When Bi1 Cu3 (space group I4/mmm) is calculated with DFT-LDA (remark: without LO-TO splitting), the maximum zone-center phonon frequency (no LO-TO splitting) is 165 1/cm.
We ran SevenNet-l3i5 (machine-learned potential) on Au2 Cd1 Mn1 (space group Fm-3m) (remark: without LO-TO splitting) and found that its maximum zone-center phonon frequency (no LO-TO splitting) is 131 1/cm.